Computed values

Q: What does PBEsol give for the (100) surface of BaAu2GaAl (space group I-4m2) (4.5 Å film)?
A: The work function is 3.5 eV.